compound; system; method; remark; result
amorphous HfO2 film surface with an areal OH density of 6.7/nm²; "HfCl4 adsorbed on a full inhibitor layer of butylamine (bound by BuNH2 + OH* → C4H10N* + H2O; 4.2 per nm²), less one molecule per cell,, 1.19 nm² supercell, gas pressure 10 Pa"; transition-state theory on optB88-vdW//r2SCAN+rVV10; "not checked against measurements; one patch of a glass that a learned potential made; with estimated vibrations"; log10 of the equilibrium fractional coverage by the intact molecule, ignoring reactions (250 °C) 0.0
amorphous Al2O3 film surface with an areal OH density of 7.2/nm²; "MoCl5 adsorbed on a full inhibitor layer of trichloro(propyl)silane (bound by Si(nPr)Cl3 + H* → SiC3H7Cl2* + HCl; 2.7 per nm²), 1.11 nm² supercell, gas pressure 10 Pa"; transition-state theory on optB88-vdW//r2SCAN+rVV10; "not checked against measurements; one patch of a glass that a learned potential made; the slab has a lower form; with estimated vibrations"; log10 of the equilibrium fractional coverage by the intact molecule, ignoring reactions (400 °C) -5.5
clean TiN(100); "tricarbonyl(trimethylenemethane)ruthenium adsorbed on a full inhibitor layer of benzotriazole (bound by benzotriazole → C6H4N3* + ½ H2; 5.0 per nm²), less one molecule per cell,, 1.78 nm² supercell, gas pressure 10 Pa"; transition-state theory on rev-vdW-DF2//r2SCAN+rVV10; "not checked against measurements; with estimated vibrations"; log10 of the equilibrium fractional coverage by the intact molecule, ignoring reactions (250 °C) -10.9
bare (0001) face of ruthenium; "dichlorobis(cyclopentadienyl)hafnium adsorbed on a full inhibitor layer of butanethiol (bound by BuSH → C4H9S* + ½ H2; 5.7 per nm²), less one molecule per cell,, 1.57 nm² supercell, gas pressure 10 Pa"; transition-state theory on optB88-vdW//r2SCAN+rVV10; "not checked against measurements; with estimated vibrations"; log10 of the equilibrium fractional coverage by the intact molecule, ignoring reactions (250 °C) -6.8
amorphous SiO2 with 4.1 OH per nm²; octylphosphonic acid adsorbed, 2.90 nm² cell, gas at 10 Pa; transition-state theory on optB88-vdW//r2SCAN+rVV10; "not checked against measurements; one patch of a glass that a learned potential made; the slab has a lower form"; log10 of the equilibrium fractional coverage by the intact molecule, ignoring reactions (250 °C) 0.0
bare (110) face of molybdenum; "bis(ethylbenzene)molybdenum adsorbed on a full inhibitor layer of pyridine (bound by pyridine → C5H4N* + ½ H2; 4.6 per nm²), less one molecule per cell,, 1.54 nm² supercell, gas pressure 10 Pa"; transition-state theory on r2SCAN+rVV10; "not checked against measurements; a structure isn't fully relaxed; with estimated vibrations"; log10 of the equilibrium fractional coverage by the intact molecule, ignoring reactions (250 °C) -8.6
disordered RuO2 layer on Ru(0001), with 3.8 OH per nm² (a model of ruthenium's native oxide); MoOF4 adsorbed, 1.57 nm² cell, gas at 10 Pa; transition-state theory on optB88-vdW//r2SCAN+rVV10; "not checked against measurements; a structure isn't fully relaxed; its electronic state is in doubt; one patch of a glass that a learned potential made; the reference surface relaxed to a lower form"; log10 of the equilibrium fractional coverage by the intact molecule, ignoring reactions (250 °C) 0.0
amorphous Si3N4 with 4.3 NH2 and 4.3 NH per nm², carrying the product of N-H* + WCl5 → N-WCl4* + HCl; H2 adsorbed, 1.16 nm² cell, gas at 10 Pa; transition-state theory on ωB97M-V//r2SCAN+rVV10; "not checked against measurements; one patch of a glass that a learned potential made; the slab has a lower form"; log10 of the equilibrium fractional coverage by the intact molecule, ignoring reactions (250 °C) -7.8
bare (110) face of tungsten; CF3COOH adsorbed, 1.13 nm² supercell, gas pressure 10 Pa; transition-state theory on rev-vdW-DF2//r2SCAN+rVV10; this method missed its lab check on desorption; log10 of the equilibrium fractional coverage by the intact molecule, ignoring reactions (250 °C) 0.0
2×1-reconstructed Si(100) with both atoms of each dimer terminated by one Cl apiece; aniline adsorbed, 1.18 nm² supercell, gas pressure 10 Pa; transition-state theory on HSE06-D3(BJ)//r2SCAN+rVV10; not checked against measurements; log10 of the equilibrium fractional coverage by the intact molecule, ignoring reactions (250 °C) -9.0
bare (111) face of copper; "HfCl4 adsorbed on a full inhibitor layer of ethanol (bound by EtOH → C2H5O* + ½ H2; 4.7 per nm²), 1.48 nm² supercell, gas pressure 10 Pa"; transition-state theory on rev-vdW-DF2//r2SCAN+rVV10; "not checked against measurements; with estimated vibrations"; log10 of the equilibrium fractional coverage by the intact molecule, ignoring reactions (250 °C) -10.4
amorphous Ta2O5 with 4.7 OH per nm²; "H2 adsorbed on a full inhibitor layer of (dimethylamino)trimethylsilane (bound by SiMe3(NMe2) + H* → SiC3H9* + C2H7N; 3.9 per nm²), 1.27 nm² cell, gas at 10 Pa"; transition-state theory on HSE06-D3(BJ)//r2SCAN+rVV10; "r2SCAN+rVV10 missed its lab check on layers' densities and losses; one patch of a glass that a learned potential made; the slab has a lower form"; log10 of the equilibrium fractional coverage by the intact molecule, ignoring reactions (250 °C) -7.1
m-ZrO2(-111) hydroxylated with 4.5 bridging OH nm⁻²; tetrakis(tert-butoxo)hafnium adsorbed, 1.33 nm² supercell, gas pressure 10 Pa; transition-state theory on ωB97M-V//r2SCAN+rVV10; "not checked against measurements; includes a rearrangement of the surface"; log10 of the equilibrium fractional coverage by the intact molecule, ignoring reactions (250 °C) 0.0
bare Co(0001); butanethiol adsorbed, 0.84 nm² cell, gas at 10 Pa; transition-state theory on r2SCAN+rVV10; -; log10 of the equilibrium fractional coverage by the intact molecule, ignoring reactions (250 °C) 0.0